Calculated properties

Formula; Space group; System; Method; Result; measured
Mg2Sn2S3Se; Cm; -; PBEsol; calculated band gap 0.72 eV; -
InScAl2N4; P-42m; -; HSE06; calculated band gap 3.42 eV; -
Mn2AsPS6; -; sheet; LDA; largest local spin magnetic moment μ_spin 1.893 μ_B; -
CsSrBr3; Pnma; -; PBE; longest center-to-vertex distance in the Cs coordination polyhedron 4.137 Å; -
NaCu3Ru2S6; C2/m; +3.38% shear strain between [100] and [010]; PET-OMat-S (machine-learned potential); "strain energy -0.657 meV/atom; σ_shear 0.208 GPa"; -
Th3Si2; P4/mbm; -; r2SCAN+SOC; E_form -0.70 eV atom⁻¹; formation enthalpy -279.6 kJ/mol (298 K)
Sn2TiNbO6; P4/mmm; -; PBE; E_form -2.09 eV atom⁻¹; -
Co2PdNiGe4; Pm; +1% uniaxial strain along [010]; PBEsol; "density of electronic states g(E) within roughly 0.2 eV on either side of the Fermi level 0.318 states/eV per atom; strain energy 0.179 meV/atom; σ (uniaxial, tension positive) 0.675 GPa"; -